Simulation summary

When a freestanding (101)-oriented tetragonal HfO₂ (P42/nmc) thin film with a thickness of 6 cation layers (indexed on a 3.6 × 3.6 × 5.2 Å cell, with 2 H2O taken up on each face, doped with 2 La for Hf and 1 O vacancy per 45 Å² cell, dopants in the outermost cation layer at the face with the lower vacuum level before doping) is calculated with r2SCAN+rVV10 (remark: not checked against measurements; includes the doped film's leaving its phase; includes a lasting rearrangement of the host; sensitive to the arrangement of H), the average change in bond vectors upon doping, cation layer 1 counted from the side whose vacuum level is higher before doping is 0.07 Å, the average change in bond vectors upon doping, cation layer 2 counted from the side whose vacuum level is higher before doping is 0.19 Å, the average change in bond vectors upon doping, cation layer 3 counted from the side whose vacuum level is higher before doping is 0.33 Å, the average change in bond vectors upon doping, cation layer 4 counted from the side whose vacuum level is higher before doping is 0.39 Å, the average change in bond vectors upon doping, cation layer 5 counted from the side whose vacuum level is higher before doping is 0.47 Å and the average change in bond vectors upon doping, cation layer 6 counted from the side whose vacuum level is higher before doping is 0.93 Å.